Crystal & Symmetry & Case & Functional & Remark & Surface energy [J m-2] \\
\hline
NiCu$_{3}$ (1 1 0) & Pmmm, no. 47 & slab thickness = 4.2 Å & PET-MAD-S 1.6 (machine-learned potential) & - & 1.8 \\
CoNiB$_{2}$ (0 1 0) & Amm2, no. 38 & slab thickness = 4.3 Å & r2SCAN & doubtful: it includes the strain energy of another functional's geometry & 3.1 \\